amorphous In-Ga-Zn oxide (In:Ga:Zn = 5:1:6), O atom (neighbours In at 2.08 Å (which has 5 O), In at 2.21 Å (5 O), Zn at 2.22 Å (6 O), In at 2.40 Å (5 O)), defect-free, quenched sample 7, 1 eV broadening, energy scale calibrated to ZnO's measured peak | r2SCAN with half a core hole (remark: such values missed their lab check; a learned potential made the glass) | X-ray absorption onset E_onset at the O K edge (0.25 Mb criterion) 530.97 eV | intensity-weighted mean energy of the O K-edge absorption (528–548 eV) 537.95 eV | O K-edge XAS peak position (1st of 3 peaks) 532.8 eV | absorption peak position E_peak at the O K edge (peak 2 of 3) 534.8 eV | hν at O K-edge XAS peak 3 of 3 537.9 eV
amorphous Ga-Zn oxide (Ga:Zn = 2:1), O atom (neighbours Ga at 1.87 Å (which has 4 O), Ga at 1.88 Å (5 O), Zn at 1.96 Å (3 O)), defect-free, quenched sample 4, 1 eV broadening, energy scale calibrated to ZnO's measured peak | r2SCAN with a full core hole (remark: such values missed their lab check; a learned potential made the glass) | X-ray absorption onset E_onset at the O K edge (0.25 Mb criterion) 532.76 eV | intensity-weighted mean energy of the O K-edge absorption (528–548 eV) 538.58 eV | O K-edge XAS peak position (1st of 2 peaks) 534.2 eV | absorption peak position E_peak at the O K edge (peak 2 of 2) 538.0 eV